r²SCAN+rVV10 with HSE06 band edges gives a Mg substitutional on Ga in AgCuGaInTe4 (space group No. 82) (in the growth that favours it most) a formation energy (charge 0, Fermi level at VBM) of 0.71 eV and a formation energy (charge -1, Fermi level at VBM) of 0.73 eV. r2SCAN predicts that paired Pd-on-Te and Te-on-Pd antisites in Pd8Te (space group No. 139) (charge: 0) has a site-exchange energy for two neighboring atoms of -0.06 eV. HSE06 predicts that AgAuCl2I2 (space group No. 15) has a computed 1L band gap of 1.73 eV. r2SCAN predicts that GdLuO3 (space group No. 62) has a magnetization M of 0.00 μ_B/atom.